Simulation summary

Sc₄As₃Te in Cmmm by r2SCAN meta-GGA => Te 5s electron count per atom (filled states) 1.7, band center ε_5s − E_F of occupied Te states -12.63 eV, Te 5p electron count per atom (filled states) 4.6, band center ε_5p − E_F of occupied Te states -4.23 eV
Ce2TeF4 in R-3m by r²SCAN+U => Ce 5d electron count per atom (filled states) 1.2, occupied Ce 5d band center relative to the valence band maximum -5.01 eV, Ce 4f electron count per atom (filled states) 1.2, occupied Ce 4f band center relative to the valence band maximum -0.63 eV, Te 5s electron count per atom (filled states) 1.7, occupied Te 5s band center relative to the valence band maximum -10.15 eV
Sc6SiTe5 in C2/m by r2SCAN meta-GGA => Te 5p electron count per atom (filled states) 4.7, band center ε_5p − E_F of occupied Te states -4.12 eV
Y3CuGa3Ge2 in P-62m by r2SCAN meta-GGA => Ga 4p electron count per atom (filled states) 2.2, band center ε_4p − E_F of occupied Ga states -3.49 eV, Ge 4s electron count per atom (filled states) 1.3, band center ε_4s − E_F of occupied Ge states -8.88 eV, Ge 4p electron count per atom (filled states) 2.9, band center ε_4p − E_F of occupied Ge states -2.90 eV
ruthenium monohydride in Fm-3m by r2SCAN meta-GGA => Ru 4d electron count per atom (filled states) 7.3, band center ε_4d − E_F of occupied Ru states -3.19 eV, H 1s electron count per atom (filled states) 1.0, band center ε_1s − E_F of occupied H states -8.54 eV
Bi₂NiUO₈ in Cmmm by r²SCAN+U => Bi 6s electron count per atom (filled states) 1.5, band center ε_6s − E_F of occupied Bi states -8.94 eV, Bi 6p electron count per atom (filled states) 1.1, band center ε_6p − E_F of occupied Bi states -5.07 eV, Ni 3d electron count per atom (filled states) 8.2, band center ε_3d − E_F of occupied Ni states -3.75 eV
ZrNi6Ge6 in P6/mmm by r2SCAN meta-GGA => Zr 4d electron count per atom (filled states) 3.3, band center ε_4d − E_F of occupied Zr states -2.88 eV, Ni 3d electron count per atom (filled states) 8.9, band center ε_3d − E_F of occupied Ni states -2.32 eV, Ge 4s electron count per atom (filled states) 1.4, band center ε_4s − E_F of occupied Ge states -9.41 eV
V₄SiSb₂ in I4/mcm by r2SCAN meta-GGA => V 3d electron count per atom (filled states) 4.0, band center ε_3d − E_F of occupied V states -1.99 eV, Si 3p electron count per atom (filled states) 3.1, band center ε_3p − E_F of occupied Si states -4.60 eV, Sb 5s electron count per atom (filled states) 1.6, band center ε_5s − E_F of occupied Sb states -10.30 eV